Computed values

| Compound | Space group | System | Method | Result |
|---|---|---|---|---|
| ordered W0.5Mo0.5 | R-3m, #166 | under 3 GPa pressure | GGA-PBE | electronic DOS in a window of about ±0.2 eV centered on the Fermi energy 0.764 states/eV per atom; mean Fermi velocity ⟨vF⟩ 6.753 10⁵ m/s |
| Cs2CoP2O7 | P-421m, #113 | - | PBE+U | largest on-site spin moment 2.740 μ_B |